DFT results

compound	symmetry	system	functional	remark	result	lab value
CaHf₄Zn₅	P4/mmm	(101) surface plane, 13.0 Å slab	DFT-r2SCAN	-	DOS near E_F (about ±0.2 eV) 0.661 states/eV per atom	-
Ga₃PAs₂	Cmc2₁	-	HSE12	-	calculated E_gap 1.81 eV	-
ordered In₀.₂₅Al₀.₇₅P₀.₅Sb₀.₅	R3m	(11-20) surface plane, 10.5 Å slab	PBEsol+D3	-	CBM depth below vacuum 4.24 eV	-
ordered Sn₀.₅Si₁.₅GeC	Fmm2	-	DFT (LDA)	-	DOS near E_F (about ±0.2 eV) 0.245 states/eV per atom	-
Sr₃Pt₄Ge₂	C2/m	(110) surface plane, 7.9 Å slab	r²SCAN+D3(BJ)	-	specific surface energy 1.16 J m⁻²	-
La₂CrAl₃	P6₃/mmc	(10-10) surface plane, 14.8 Å slab	DFT-r2SCAN	-	total magnetic moment per atom 0.53 μB per atom	-
ordered Sn₀.₁₈₇₅Ge₀.₁₈₇₅Si₀.₆₂₅	Cm	substitutional As on the Ge site (site 1 of 3), 1/6 substitution	DFT (LDA)	doubtful: it includes the strain energy of another functional's geometry	energy of substitution 0.25 eV	-
WMo₂S₃Se₃	P3m1	substitutional Bi on the Se site (site 2 of 3), 1/12 substitution	rVV10	doubtful: the moment doesn't fit the electron count, so bands are partly filled on this k-mesh	total spin magnetic moment of the cell 0.746 Bohr magnetons; largest atomic spin magnetic moment 0.098 Bohr magnetons	-
BaCo₂Ge₂	I4/mmm	(100) surface plane, 9.9 Å slab	DFT (LDA)	doubtful: it includes the strain energy of another functional's geometry	specific surface energy 1.53 J m⁻²	-
MnAl₂Ge	-	(001) film, thickness t ≈ 8 Å (ordered-cell indices)	BEEF-vdW	-	total magnetic moment per atom 0.13 μB per atom	-
Zn₇SSe₆	Imm2	neutral Zn-site vacancy (site 4 of 4), 28 atoms per supercell, pure elements as reference	MACE-MPA-0 (machine-learned potential)	-	defect formation energy 2.79 eV	-
zinc-blende BeO	-	(110) surface plane, 5.4 Å slab	DFT (LDA)	-	CBM depth below vacuum 1.82 eV	BeO (P63mc): electron affinity 1.5 eV
ordered InP₀.₅As₀.₅	P3m1	substitutional Si on the P site (site 3 of 4), 1/12 substitution	DFT-r2SCAN	doubtful	total spin magnetic moment of the cell 0.211 Bohr magnetons; largest atomic spin magnetic moment 0.030 Bohr magnetons	-
Fr2AgAuCl6	I4/mmm	neutral Cl vacancy (next to 1 Ag), 30-atom cell, from the pure elements	DFT-r2SCAN	-	defect formation energy 1.82 eV	-
PbSnS₂	C2/m	(010) surface plane, 12.3 Å slab	WC	doubtful: it includes the strain energy of another functional's geometry	specific surface energy 0.50 J m⁻²	-
Mn₂Ag₂AlS₆	C2/m	(010) surface plane, 10.1 Å slab	DFT-HSE06	-	VBM depth below vacuum 5.86 eV	-